Calculated properties

Compound & Space group & Case & Theory & Remark & Result \\
\hline
amorphous Al$_2$O$_3$ capacitor with W(110) electrodes and 6.2 excess O atoms per nm² & - & O atom (bonded to 1 Al at 1.80 Å and 2 W at 2.04 to 2.05 Å; 1.7 Å into the amorphous Al2O3 from the electrode's outer plane) in a stack & r2SCAN meta-GGA & one small model of the interface; the stack has a lower, rebuilt form & Bader charge on O in the ground state -1.37 e; number of extra electrons on the core-ionised atom in bands within approximately 1 eV of the Fermi level -0.01 \\
hydroxylated monoclinic HfO$_2$($\bar{1}$11) surface (2.3 terminal OH/nm², 2.3 bridging OH/nm²) & - & surface O atom (bonded to 2 Hf, and to Hf of the adsorbate; 0.5 Å below the adsorbate-free surface's top heavy atom; one of 2 alike) beside the adsorbed product of the step O-H* + (O)2Hf(NEtMe)2* → (O)3Hf(NEtMe)* + HNEtMe (earlier: Hf(NEtMe)4 binds at O-H and loses NEtMe as HNEtMe, then the grafted group loses NEtMe as HNEtMe to another O-H), coverage 0.76 per nm² & r2SCAN on r2SCAN+rVV10 geometries & the product may have lower forms & Bader charge on O in the ground state -1.29 e; Bader charge on core-ionised O, counting the hole's positive charge -0.78 e; spread of the O 1s initial-state shifts across like atoms (highest minus lowest) 0.28 eV \\
monoclinic ZrO2 & P21/c & interstitial Zr, charge +4, atom: O with 4 Zr at 1.98 to 2.28 Å, 2.0 Å from the defect & r2SCAN meta-GGA & - & ground-state Bader charge of O -1.30 e; change in O Bader charge relative to the perfect crystal 0.00 e \\
monoclinic Ga$_2$O$_3$ & - & H–S complex ($\mathrm{H_{i}}$–$\mathrm{S_{O}}$), charge +1, on the O site with 3 Ga at 1.84 to 1.94 Å & r2SCAN meta-GGA & - & Bader effective charge of an individual O atom at a distance of 1.8 Å from the defect center -1.30 e; Bader effective charge of an individual Ga atom at a distance of 2.3 Å from the defect center 1.77 e; average Bader charge of 2 Ga atoms 2.5 Å from the defect center 1.90 e; Bader effective charge of an individual O atom at a distance of 2.6 Å from the defect center -1.30 e; average Bader charge of 2 O atoms 2.7 Å from the defect center -1.31 e; Bader effective charge of an individual Ga atom at a distance of 2.8 Å from the defect center 1.99 e \\
clean RuAl(110) & - & O atom (in C6H15O3Si; bonded to C and Si, and to Ru of the surface) of reacted Si(OEt)4 (split into C6H15O3Si (on Al and Ru) and C2H5O (on Al and Ru)), coverage 1.00 per nm² & r2SCAN on r2SCAN+rVV10 geometries & other products may be lower & Bader charge on O in the ground state -1.35 e; Bader charge on core-ionised O, counting the hole's positive charge -0.82 e; increase in the adsorbate's Bader electron population with the core hole (an overestimate of the charge transfer) 0.61 \\
amorphous SiO2 with 4.1 OH per nm² & - & O atom (in C2F3O2; bonded to C, and to Si of the surface) of the adsorbed product of the step OH* + CF3COOH → O2CCF3* + H2O, coverage 0.69 per nm² & r2SCAN on r2SCAN+rVV10 geometries & one small patch, and a learned potential made the glass; the surface is metastable, as it has a lower form; the product may have lower forms & Bader charge on O in the ground state -1.37 e; Bader charge on core-ionised O, counting the hole's positive charge -0.77 e; increase in the adsorbate's Bader electron population with the core hole (an overestimate of the charge transfer) 0.14 \\
wurtzite BeO & P6$_3$mc & vacancy–F complex ($\mathrm{Va_{O}}$–$\mathrm{F_{O}}$), charge +1, atom: O with 4 Be at 1.59 to 1.67 Å, 2.7 Å from the defect & r2SCAN meta-GGA & - & ground-state Bader charge of O -1.74 e; change in O Bader charge relative to the perfect crystal -0.02 e \\
MgO & Fm-3m & interstitial H, charge +1, atom: O with 1 H at 0.98 Å and 6 Mg at 2.17 to 2.29 Å, 1.0 Å from the defect & r2SCAN meta-GGA & - & ground-state Bader charge of O -1.50 e; change in O Bader charge relative to the perfect crystal 0.17 e \\